DFT results

orthorhombic Sr3Pt2Sn7 (Cmmm, orthorhombic) by DFT-r2SCAN -> interband ε2 (0.5 eV) 63, interband ε2 (0.75 eV) 36, interband ε2 (1 eV) 28, interband ε2 (1.25 eV) 28, interband ε2 (1.5 eV) 25, interband ε2 (2 eV) 16
In2GeS (I-42d) by r2SCAN+rVV10 -> energy of formation -0.3 eV/atom
monoclinic Ba2Pd6PtSi (C2/m, monoclinic) by DFT-r2SCAN -> nearest neighbours (Pd–Si) 2.36 Å, nearest neighbours (Pd–Pt) 2.69 Å, nearest neighbours (Ba–Pd) 3.20 Å
tetragonal La3Zn2In (P4/mmm, tetragonal) by DFT-r2SCAN -> log moment slope with log volume 2.67, hydrostatic bulk modulus 48.8 GPa
Pb3(IO3)2Cl4 (C2/c) by r2SCAN shifted to the HSE06 gap -> refractive index at long wavelengths 2.12, electronic permittivity 4.50, refractive index at 589 nm 2.19, birefringence at long wavelengths 0.072, birefringence at 589 nm 0.078, Abbe number 22
Mg2In8Sn (C2/m) by DFT-r2SCAN -> permittivity at 633 nm (ε1) -33, permittivity at 633 nm (ε2) 19
Sr4TlSb3O (I4/mcm) by r2SCAN+rVV10 -> mean Bader basin volume (Sr) 20.8 Å³, mean Bader basin volume (Tl) 32.9 Å³, mean Bader basin volume (Sb) 46.7 Å³, mean Bader basin volume (O) 19.2 Å³
trigonal CsSrYBr6 (P-31c, trigonal) by r2SCAN+rVV10 -> field gradient Vzz (Cs) 0.35 ×10²¹ V/m², field gradient's asymmetry (Cs) 0.00, quadrupole coupling size (Cs) 0.029 MHz, highest NQR line (Cs) 0.006 MHz, field gradient Vzz (Sr) 1.01 ×10²¹ V/m², field gradient's asymmetry (Sr) 0.00
tetragonal YPt3P (I4mm, tetragonal) by DFT-r2SCAN -> states at the Fermi level 0.35 per eV per atom
CaRuRhGe2 (I-4m2) by DFT-r2SCAN -> permittivity at 633 nm (ε1) 2.2, permittivity at 633 nm (ε2) 17
trigonal VWC (P3m1, trigonal) by DFT-r2SCAN -> wavelength (dip in reflectance) 530 nm, reflectance (dip in reflectance) 48 %
cubic Ca6Mg2P (Fm-3m, cubic) by DFT-r2SCAN -> energy of formation -0.3 eV/atom
trigonal BaMnSnF6 (P3, trigonal) by r2SCAN+U -> electrons per atom (filled shells, Ba 5p) 5.9, band centre from the valence band top (filled shells, Ba 5p) -10.75 eV, electrons per atom (filled shells, Mn 3d) 5.1, band centre from the valence band top (filled shells, Mn 3d) -1.70 eV, electrons per atom (filled shells, Sn 5s) 1.8, band centre from the valence band top (filled shells, Sn 5s) -3.26 eV
orthorhombic Y6MgZn2 (Immm, orthorhombic) by DFT-r2SCAN -> interband ε2 (0.5 eV) 81, interband ε2 (0.75 eV) 51, interband ε2 (1 eV) 37, interband ε2 (1.25 eV) 31, interband ε2 (1.5 eV) 22, interband ε2 (2 eV) 12
orthorhombic LaMg2Pt (Cmcm, orthorhombic) by DFT-r2SCAN -> absorption of a small sphere in water (400 to 700 nm) 20 μm²/μm³, absorption of a small sphere in water (700 to 1350 nm) 5.8 μm²/μm³
monoclinic ErMo2SbO9 (C2/c, monoclinic), Sb-121 Mossbauer data by DFT-r2SCAN -> isomer shift against InSb (Sb) -3.78 mm/s, quadrupole coupling (Sb) 17.45 mm/s, field gradient Vzz (Sb) -39.8 ×10²¹ V/m², field gradient's asymmetry (Sb) 0.06